First-principles data

Compound & System & Method & Remark & Result \\
\hline
a-Al₂O₃ with a surface OH coverage of 7.2 per nm² & reaction O-H* + RuO4 → O-RuO3(OH)*, surface cell area 1.11 nm² & r²SCAN+rVV10 & this method missed its lab check on barriers; includes a surface proton's move; one patch of a glass that a learned potential made; other bonds change too; the slab has a lower form & transition-state energy relative to the adsorbed state 1.33 eV \\
antipolar Pbca phase of HfO₂ with Be substituted on 3.12% of the cation sites and 1.56% of the O sites vacant for charge compensation & fully relaxed, single Hf₃₁BeO₆₃ SQS & DFT (r2SCAN) & not checked against measurements & energy relative to the polar orthorhombic Pca2_1 phase -7.9 meV per formula unit \\